Calculated properties

Q: What does MS-B86bl give for C₆H₁₄Te₅ (C2) (at 3 GPa)?
A: The harmonic average of the effective mass of holes over crystal directions is 2.248 m_e.